hexagonal Ca5Sb3 (space group P63/mcm) | r2SCAN meta-GGA | enthalpy of formation -1.2 eV per atom
HfVSi (space group P4/nmm) | r2SCAN meta-GGA | crystal density 8.98 g/cm3 | E_hull (compound itself excluded from the hull) -87 meV/atom | DOS at EF 0.39 per eV per atom
cubic CuNi2O4 (space group Fd-3m) | Meep, on r2SCAN | wire-grid polarizer extinction ratio at 248 nm 14.5 dB | TM transmittance of the wire-grid polarizer at 248 nm 47 %
trigonal ordered Sc4.5Al1.5N (space group P-3m1) | r2SCAN meta-GGA | ratio of the second-largest to the largest principal plasma energy 1 | α_sol (flat surface) 50 % | daylight transmittance at a film thickness of 10 nm 26 % | Q_LSP (−ε′/ε″) at 633 nm 0.00 | R at 633 nm 50 % | reflectance difference between polarizations at 633 nm 1 points
ScInS3 (space group Cmc21) | HSE06 with spin-orbit coupling where it matters, averaged at 300 K, over all directions | average hole effective mass (HSE06) 0.69 m₀
monoclinic Pr2CuFeO6 (space group P21/c) | r2SCAN+U (remark: without LO-TO splitting) | ω_max(Γ) 604 cm^-1
trigonal Li4V2F9 (space group P-3c1) | HSE06 hybrid DFT | calculated bandgap 2.0 eV
Ba2NiWO6 (space group Fm-3m) | Boltzmann equation in the hybrid HSE06 | relative weight of the Wigner coherence term in κ_lat at 300 K (BTE with the HSE06 hybrid functional) 5.08 % | average phonon linewidth as a percentage of frequency at 300 K from a BTE calculation at the HSE06 level 1.48 %